- Y2Sc2InGa2N7 in Imm2: r2SCAN formation energy -1.14 eV/atom
- GaAl3P2Sb2 in #115: PBE formation energy -0.33 eV/atom
- Zr3N in #182: PBEsol formation energy -1.14 eV/atom
- IrCoSi4 in R-3m: MACE-MPA-0 (machine-learned potential) formation energy -0.48 eV/atom
- NiFe in #166: LDA formation energy 0.02 eV/atom
- La4Ti3O12 in #148: PBE formation energy -3.33 eV/atom
- HfZr3O8 in #1: PBEsol (remark: doubtful: it includes the strain energy of another functional's geometry) formation energy -3.57 eV/atom
- PdNiSi in #189: PET-OMat-S (machine-learned potential) formation energy -0.62 eV/atom
- cubic pyrochlore Bi2Ti2O7: MACE-MPA-0 (machine-learned potential) formation energy -2.37 eV/atom
- Mg4CdO5 in #71: PBEsol formation energy -2.42 eV/atom
- MgZn4O5 in #156, P3m1 ordering, 20% unlike pairs: r2SCAN formation energy -1.92 eV/atom
- LuSnAlC2 in #115: PBE formation energy 0.77 eV/atom